DFT results

* F on O's site in amorphous In-Ga-Zn oxide (In:Ga:Zn = 2:1:3), at an O site originally bonded to Ga at 1.78 Å, Zn at 1.88 Å, Zn at 1.97 Å, Fermi level at the conduction band minimum, against ½F2 and ½O2: HSE06 (relaxed in HSE06) (remark: a learned potential made the glass; not checked against measurements; one site in one model) formation energy (charge +1) -0.98 eV, formation energy (charge -1) 0.33 eV
* Al(CH3)I adsorbed on Al-terminated γ-TiAl(110): r2SCAN+rVV10//rev-vdW-DF2 (remark: the same calculation in rev-vdW-DF2 missed its lab check; the slab's lower magnetic state isn't used) formation energy (against Al(s), CH4(g), HI(g) and H2(g)) -1.83 eV
* one added water molecule (whole or as two hydroxyls) in amorphous In-Zn oxide (In:Zn = 1:3), at a site beside a void where it rests at charge 0 as two hydroxyls, with O bonded to Zn at 2.00 Å, Zn at 2.02 Å, Zn at 2.04 Å, and O bonded to In at 2.16 Å, Zn at 2.21 Å, Zn at 2.26 Å, Fermi level at the conduction band minimum, against water vapour: DFT-HSE06 (remark: a learned potential made the glass; not checked against measurements, and a related check on crystals missed; without dispersion; one site in one model) formation energy (charge 0) -0.76 eV
* surface-bound SiHF on (10-11)-oriented hexagonal MoSi2 with silicon termination: rev-vdW-DF2 (remark: this method missed its lab check) formation energy (against HF(g), SiH4(g) and H2(g)) -1.94 eV
* CH3CH(CH3)C(CH3)CH3 on the Ru/Si-terminated CsCl-type RuSi(110) surface: RPBE//rev-vdW-DF2 (remark: the same calculation in rev-vdW-DF2 missed its lab check) formation energy (against CH4(g) and H2(g)) 5.70 eV
* interstitial H near the interface of amorphous HfO2 on monolayer WS2, 0.4 Å into the monolayer WS2 from interface 2, bonded to 1 O at charge +1, bonded to 1 Hf at charge -1, Fermi level at the VBM of monolayer WS2, against H2 molecules: HISS (remark: one site in one model; not checked against measurements) formation energy (charge +1) -2.52 eV, formation energy (charge 0) 2.00 eV, formation energy (charge -1) 3.05 eV
* CCC adsorption on Si-terminated MnP-type RhSi(011), axes ordered b < a < c: RPBE//rev-vdW-DF2 (remark: the same calculation in rev-vdW-DF2 missed its lab check) formation energy (against CH4(g) and H2(g)) 7.37 eV
* substitutional Cl at the O site in low-density amorphous InGaZnO4 (ρ = 4.75 g/cm³), O site, bond lengths before defect formation: 1.83 Å to Ga, 2.00 Å to Zn, 2.06 Å to In, εF at CBM, vs. ½Cl2 and ½O2: DFT-r2SCAN (remark: a learned potential made the glass; not checked against measurements; one site in one model; the ion has left its site, so it's more like an interstitial near a neutral vacancy) formation energy (charge -1) 2.39 eV
* cyclo-C(CH3)CH2CH2CH2CHCH adsorbed on Mo(110): rev-vdW-DF2 (remark: this method missed its lab check) formation energy (against CH4(g) and H2(g)) 4.31 eV
* cyclo[CH2CHCHCHCHCH] adsorbed on Mo/N-terminated β-Mo2N(001): rev-vdW-DF2 (remark: this method missed its lab check) formation energy (against CH4(g) and H2(g)) 4.04 eV
* Ta(HCl)NCl4 on N-terminated ε-TaN(10-11): rev-vdW-DF2 (remark: this method missed its lab check; some starts fell apart, so it may be short-lived) formation energy (against Ta(s), HCl(g), NH3(g) and H2(g)) -7.36 eV
* Al(acac)(CH3)(ads) on Rh(211), acac: acetylacetonate: rev-vdW-DF2 (remark: this method missed its lab check) formation energy (against Al(s), CH4(g), H2O(g) and H2(g)) 1.14 eV
* NH2 adsorbed on Si-terminated NbSi2(10-12): r2SCAN+rVV10//rev-vdW-DF2 (remark: the same calculation in rev-vdW-DF2 missed its lab check) formation energy (against NH3(g) and H2(g)) -1.39 eV
* SiH3 adsorbed on the Ir(111) surface: r2SCAN+rVV10//rev-vdW-DF2 (remark: the same calculation in rev-vdW-DF2 missed its lab check; some starts fell apart, so it may be short-lived) formation energy (against SiH4(g) and H2(g)) -1.30 eV
* single F-for-O substitution in amorphous-phase In2O3, relative to half a molecule each of F2 and O2, electron chemical potential at the CBM, O site originally bonded to In at 2.09, 2.14 and 2.17 Å: DFT-HSE06 (remark: a learned potential made the glass; not checked against measurements; one site in one model) formation energy (charge +1) -1.95 eV
* SiHCH3 adsorption on Ni-terminated δ-Ni2Si(100), axes ordered b < a < c: rev-vdW-DF2 (remark: this method missed its lab check) formation energy (against CH4(g), SiH4(g) and H2(g)) -1.10 eV
* an O vacancy holding one H in amorphous In-Ga-Zn oxide (In:Ga:Zn = 5:1:6), mean over 3 sites with 1 In + 1 Ga + 1 Zn around the site, Fermi level at the conduction band minimum, against ½O2 and ½H2: DFT-HSE06 (remark: a learned potential made the glass; not checked against measurements; some of its traps are shallow in r2SCAN, and may ionise in a larger cell) formation energy (charge -1) 4.37 eV
* vacant O site near the boundary between non-crystalline HfO2 and non-crystalline InGaZn4O7, z = 0.9 Å into a-InGaZn4O7 (z = 0 at interface 2), bonding neighbors: 1 Hf, 1 In, 2 Zn, EF = 0 at the a-InGaZn4O7 VBM, O2 molecules as chemical potential reference: DFT-HSE06 (remark: one site in one model; not checked against measurements) formation energy (charge +1) 1.85 eV, formation energy (charge 0) 3.56 eV
* CH3CH(CH3)NCHCNC(CH2)CH2 adsorbed on the Ni(111) surface: r2SCAN+rVV10//rev-vdW-DF2 (remark: the same calculation in rev-vdW-DF2 missed its lab check; its magnetic state may differ from rev-vdW-DF2's) formation energy (against CH4(g), NH3(g) and H2(g)) 8.19 eV
* substitutional N at the O site in a-InGaZnO with In:Ga:Zn = 4:1:1, on O site, pre-defect bond distances to Ga/In/In = 1.82/2.11/2.17 Å, EC − EF = 0, w.r.t. ½N2 and ½O2: DD-PBE0 (remark: a learned potential made the glass; not checked against measurements, and a related check on crystals missed; one site in one model) formation energy (charge +1) 5.95 eV, formation energy (charge -1) 4.14 eV
* Al(CH3)3Br* on Al-terminated Al3Ta(110): rev-vdW-DF2 (remark: this method missed its lab check) formation energy (against Al(s), HBr(g), CH4(g) and H2(g)) -0.45 eV
* cyclo[CH(SiH2)CHCHCHCH] adsorbed on Si/Ti-terminated C54-TiSi2(131) (axes a < b < c): optB88-vdW//rev-vdW-DF2 (remark: the same calculation in rev-vdW-DF2 missed its lab check; an adsorbate has partly split; some starts fell apart, so it may be short-lived) formation energy (against SiH4(g), CH4(g) and H2(g)) 3.99 eV
* O vacancy capturing one H in amorphous Ga-Zn-O (Ga:Zn = 1:2), averaged over sites, EF = CBM, ½O2 and ½H2 references: DFT-HSE06 (remark: a learned potential made the glass; not checked against measurements) formation energy (charge +1) 3.54 eV
* interstitial oxygen near the interface between amorphous Al2O3 and the underlying amorphous InGa3Zn2O8, distance to interface 2 = 1.6 Å, in a-InGa3Zn2O8, CN(O) = 1 at q = +2, CN(Ga) = 2 and CN(Zn) = 1 at q = -2, EF - E_VBM(a-InGa3Zn2O8) = 0, μ referenced to O2 molecules: DFT-HSE06 (remark: one site in one model; includes a wider rearrangement of the stack; not converged with the cell's size; not checked against measurements) formation energy (charge +2) -2.00 eV